First-principles data

a-Si<sub>34.5</sub>O<sub>58.3</sub>N<sub>7.2</sub> | r2SCAN+rVV10 (remark: a learned potential made the glass; the cells have voids) | vibrational specific heat (harmonic, T = 100 K) 0.244 J/g·K | vibrational specific heat (harmonic, T = 150 K) 0.395 J/g·K | vibrational specific heat (harmonic, T = 200 K) 0.524 J/g·K | vibrational specific heat (harmonic, T = 250 K) 0.634 J/g·K | vibrational specific heat (harmonic, T = 300 K) 0.727 J/g·K | vibrational specific heat (harmonic, T = 400 K) 0.870 J/g·K
a-Sn-In-Mg-O (cation ratio Sn:In:Mg = 49:34:17) | r2SCAN+rVV10 (remark: a learned potential made the glass) | vibrational specific heat (harmonic, T = 100 K) 0.165 J/g·K | vibrational specific heat (harmonic, T = 150 K) 0.248 J/g·K | vibrational specific heat (harmonic, T = 200 K) 0.313 J/g·K | vibrational specific heat (harmonic, T = 250 K) 0.361 J/g·K | vibrational specific heat (harmonic, T = 300 K) 0.397 J/g·K | vibrational specific heat (harmonic, T = 400 K) 0.441 J/g·K
a-Hf<sub>30.7</sub>La<sub>3.8</sub>O<sub>62.2</sub>N<sub>3.3</sub> | r2SCAN+rVV10 (remark: a learned potential made the glass) | vibrational specific heat (harmonic, T = 500 K) 0.317 J/g·K | vibrational specific heat (harmonic, T = 600 K) 0.327 J/g·K
a-Si-Ba-P-O (cation ratio Si:Ba:P = 71:19:10) | r2SCAN+rVV10 (remark: a learned potential made the glass) | vibrational specific heat (harmonic, T = 500 K) 0.726 J/g·K | vibrational specific heat (harmonic, T = 600 K) 0.770 J/g·K
amorphous La40Zr31Ti29 oxide | r2SCAN+rVV10 (remark: a learned potential made the glass) | vibrational specific heat (harmonic, T = 500 K) 0.500 J/g·K | vibrational specific heat (harmonic, T = 600 K) 0.514 J/g·K
amorphous Si51Ca49 oxynitride with 26% N | r2SCAN+rVV10 (remark: a learned potential made the glass) | vibrational specific heat (harmonic, T = 100 K) 0.276 J/g·K | vibrational specific heat (harmonic, T = 150 K) 0.429 J/g·K | vibrational specific heat (harmonic, T = 200 K) 0.549 J/g·K | vibrational specific heat (harmonic, T = 250 K) 0.644 J/g·K | vibrational specific heat (harmonic, T = 300 K) 0.719 J/g·K | vibrational specific heat (harmonic, T = 400 K) 0.825 J/g·K
a-B<sub>21.2</sub>Y<sub>13.5</sub>Al<sub>7.6</sub>O<sub>46.2</sub>N<sub>11.5</sub> | r2SCAN+rVV10 (remark: a learned potential made the glass) | vibrational specific heat (harmonic, T = 100 K) 0.228 J/g·K | vibrational specific heat (harmonic, T = 150 K) 0.351 J/g·K | vibrational specific heat (harmonic, T = 200 K) 0.452 J/g·K | vibrational specific heat (harmonic, T = 250 K) 0.536 J/g·K | vibrational specific heat (harmonic, T = 300 K) 0.604 J/g·K | vibrational specific heat (harmonic, T = 400 K) 0.707 J/g·K
amorphous gallium-selenium (21 at.% Ga and 79 at.% Se) | r2SCAN+rVV10 (remark: a learned potential made the glass) | vibrational specific heat (harmonic, T = 100 K) 0.226 J/g·K | vibrational specific heat (harmonic, T = 150 K) 0.269 J/g·K | vibrational specific heat (harmonic, T = 200 K) 0.290 J/g·K | vibrational specific heat (harmonic, T = 250 K) 0.301 J/g·K | vibrational specific heat (harmonic, T = 300 K) 0.308 J/g·K | vibrational specific heat (harmonic, T = 400 K) 0.315 J/g·K
a-Ti-Bi-O (cation ratio Ti:Bi = 61:39) | r2SCAN+rVV10 (remark: a learned potential made the glass) | vibrational specific heat (harmonic, T = 500 K) 0.451 J/g·K | vibrational specific heat (harmonic, T = 600 K) 0.465 J/g·K
cobalt-niobium-tantalum-zirconium metallic glass (83 at.% Co, 6 at.% Nb, 6 at.% Ta and 5 at.% Zr) | r2SCAN (remark: a learned potential made the glass) | vibrational specific heat (harmonic, T = 100 K) 0.208 J/g·K | vibrational specific heat (harmonic, T = 150 K) 0.273 J/g·K | vibrational specific heat (harmonic, T = 200 K) 0.305 J/g·K | vibrational specific heat (harmonic, T = 250 K) 0.322 J/g·K | vibrational specific heat (harmonic, T = 300 K) 0.332 J/g·K | vibrational specific heat (harmonic, T = 400 K) 0.342 J/g·K
iron-scandium-boron metallic glass (64 at.% Fe, 7 at.% Sc and 29 at.% B) | r2SCAN (remark: a learned potential made the glass) | vibrational specific heat (harmonic, T = 500 K) 0.551 J/g·K | vibrational specific heat (harmonic, T = 600 K) 0.563 J/g·K
a-(Sn<sub>0.8</sub>Ge<sub>0.2</sub>)O<sub>2</sub> | r2SCAN+rVV10 (remark: a learned potential made the glass) | vibrational specific heat (harmonic, T = 500 K) 0.467 J/g·K | vibrational specific heat (harmonic, T = 600 K) 0.484 J/g·K
a-Al<sub>2</sub>O<sub>3</sub> | r2SCAN+rVV10 (remark: a learned potential made the glass) | vibrational specific heat (harmonic, T = 500 K) 1.01 J/g·K | vibrational specific heat (harmonic, T = 600 K) 1.07 J/g·K
a-SiC<sub>0.724</sub> (mass density 2.481 g cm⁻³) | r2SCAN+rVV10 (remark: a learned potential made the glass) | vibrational specific heat (harmonic, T = 500 K) 0.979 J/g·K | vibrational specific heat (harmonic, T = 600 K) 1.03 J/g·K
a-Hf-Sr-O (cation ratio Hf:Sr = 74:26) | r2SCAN+rVV10 (remark: a learned potential made the glass) | vibrational specific heat (harmonic, T = 100 K) 0.133 J/g·K | vibrational specific heat (harmonic, T = 150 K) 0.191 J/g·K | vibrational specific heat (harmonic, T = 200 K) 0.236 J/g·K | vibrational specific heat (harmonic, T = 250 K) 0.268 J/g·K | vibrational specific heat (harmonic, T = 300 K) 0.292 J/g·K | vibrational specific heat (harmonic, T = 400 K) 0.322 J/g·K
a-Ta-Al-Bi-O (cation ratio Ta:Al:Bi = 59:28:13) | r2SCAN+rVV10 (remark: a learned potential made the glass) | vibrational specific heat (harmonic, T = 500 K) 0.384 J/g·K | vibrational specific heat (harmonic, T = 600 K) 0.399 J/g·K